First-principles data

Within BLYP, FePd4Si2 (R-3m, #166) is found to have a N(E) within ~0.2 eV of EF of 0.626 states/eV per atom, a spin polarization ratio near the Fermi energy of -40.79 % and a maximum spin magnetic moment on a single atom of 2.667 μB. ordered HfCo2Mg0.5Zn0.5 (Amm2, #38) was studied in HSE06, where its N(E) within ~0.2 eV of EF equals 0.091 states/eV per atom. PdNi2Au2In (P3m1) was studied in LDA (remark: doubtful: the cells may differ in a second way, such as a distortion that only some of them made, so their differences needn't come from the stated change), where its N(E) within ~0.2 eV of EF equals 0.644 states/eV per atom. Within LDA, Fe2AsI (R3m, #160) (1.5 GPa) is found to have a N(E) within ~0.2 eV of EF of 1.021 states/eV per atom, a mean magnitude of the group velocity on the Fermi surface of 1.449 10⁵ m/s, a spin polarization ratio near the Fermi energy of 37.08 % and a maximum spin magnetic moment on a single atom of 1.999 μB. PtAg3Cu4 (Pmm2, #25) (+1.5% biaxial strain in (100), no Poisson relaxation) was studied in r2SCAN, where its N(E) within ~0.2 eV of EF equals 0.234 states/eV per atom, its energy relative to the unstrained structure equals 5.403 meV atom⁻¹ and its average in-plane stress (tensile positive) equals 4.170 GPa. LuFeGe2 (Cmcm, #63) (ε_biax = -3% in the (001) plane) was studied in PBEsol, where its N(E) within ~0.2 eV of EF equals 0.836 states/eV per atom, its energy relative to the unstrained structure equals 9.235 meV atom⁻¹ and its average in-plane stress (tensile positive) equals -2.976 GPa. Within LDA, NiAs-type VS is found to have a N(E) within ~0.2 eV of EF of 0.778 states/eV per atom and a mean magnitude of the group velocity on the Fermi surface of 3.523 10⁵ m/s. Within r2SCAN, HfVMo2N2 (Amm2, #38) is found to have a N(E) within ~0.2 eV of EF of 0.655 states/eV per atom. Au3Si (Pm-3m, #221) was studied in LDA, where its N(E) within ~0.2 eV of EF equals 0.351 states/eV per atom and its mean magnitude of the group velocity on the Fermi surface equals 8.052 10⁵ m/s. MnFe4Al3 (P4/mmm, #123) was studied in LDA (remark: doubtful), where its N(E) within ~0.2 eV of EF equals 0.925 states/eV per atom, its spin polarization ratio near the Fermi energy equals 57.95 %, its GH equals 127.1 GPa, its polycrystalline Young's modulus (Hill) equals 319.7 GPa, its C11 equals 330.9 GPa and its C12 equals 163.1 GPa. Within rMS-RPBEl, rutile WO2 is found to have a N(E) within ~0.2 eV of EF of 0.258 states/eV per atom. Co2NiCuAl4 (Pmm2, #25) was studied in LDA, where its N(E) within ~0.2 eV of EF equals 0.392 states/eV per atom.